Computed values

compound & case & theory & remark & result \\
\hline
SiO$_{2}$(101) (α-cristobalite, 4.9 single silanols/nm²) & band of the bend of OH bonded to Si (the higher in wavenumber of 2 such; one mode per cell) at the reacting site after the step B-O-H* + HfCl4 → B-O-HfCl3* + HCl (earlier: BCl3 binds at O-H and loses Cl as HCl, then H2O replaces the grafted group's Cl with OH, releasing HCl (twice)), A$_{cell}$ = 1.6 nm² & DFT-PBEsol & such values missed their lab check in r2SCAN+rVV10; the product may have lower forms & harmonic wavenumber 1073 cm-1 \\
amorphous In-Ga-Zn oxide (In:Ga:Zn = 1:3:2) & Zn atom (bonded to 4 O; 2.91 Å from the defect) at an O vacancy with one H 3.6 Å away (charge -1; as H on metal; the missing O was bonded to 1 Ga and 3 Zn; the metals nearest to the vacant site are Zn at 1.2 Å, Ga at 1.6 Å, Zn at 2.4 Å, Ga at 3.0 Å and Ga at 3.5 Å) & DFT-r2SCAN & not checked against measurements; a learned potential made the glass; metals trap two of the electrons, and in HSE06 such forms are almost never as stable as charge +1; without the cell's charged background, about 0.2 eV higher per unit of positive charge; with the core hole its sign may differ & initial-state Zn 1s binding-energy shift (relative to its element's mean in the defect-free film) 0.47 eV; initial-state Zn 1s binding-energy shift (relative to the same atom without the defect) 0.49 eV \\